Computed values

compound & space group & case & method & remark & result \\
\hline
a-InGaZnO$_{4}$ obtained at a quenching rate of 3 K ps⁻¹ & - & In atom (bonded to 7 O at 2.14 to 2.43 Å), defect-free, quenched sample 2 & LAK on r2SCAN geometries & such values missed their lab check, which had only other elements; a learned potential made the glass; the sign means little, as η is near 1 & C_Q(¹¹⁵In) -145 MHz \\
decomposition of adsorbed SiCl$_{3}$N(C(CH$_{3}$)(NCH(CH$_{3}$)$_{2}$))(CH(CH$_{3}$)$_{2}$) to adsorbed N,N'-diisopropylacetamidinate and adsorbed SiCl$_{3}$ on the silicon-terminated (111) surface of CoSi$_{2}$ & - & iPr-amd: N,N'-diisopropylacetamidinate & rev-vdW-DF2 & this method missed its lab check; a lower path, on which other bonds change too, may exist & transition-state level on the energy profile, with the gas-phase reactant as zero 1.82 eV \\
PdSi & Pnma & off-center O on the Si site & r2SCAN + defect scattering theory & not checked against measurements & orientationally averaged specific residual resistivity (dilute limit) 36.6 μΩ cm per at.%; dilute-limit defect resistivity per at.% for current along a 21.9 μΩ cm per at.%; Δρ$_{0}$,b/c in the dilute limit 38.5 μΩ cm per at.%; specific residual resistivity along the c axis (dilute limit) 49.4 μΩ cm per at.% \\
amorphous Ta$_{2}$O$_{5}$ surface bearing 4.7 OH groups per nm² & - & bis(ethylcyclopentadienyl)ruthenium adsorbed on a full inhibitor layer of aniline (bound by aniline + OH* → C6H6N* + H2O; 3.9 per nm²), 1.27 nm² cell & transition-state theory on HSE06-D3(BJ)//r2SCAN+rVV10 & not checked against measurements; one patch of a glass that a learned potential made; the slab has a lower form; with estimated vibrations & Arrhenius activation energy for molecular desorption (250 °C) 0.69 eV; log10 of the rate coefficient for molecular desorption in s⁻¹ at 150 °C 10.1; log10 of the rate coefficient for molecular desorption in s⁻¹ at 250 °C 11.6; log10 of the rate coefficient for molecular desorption in s⁻¹ at 350 °C 12.7 \\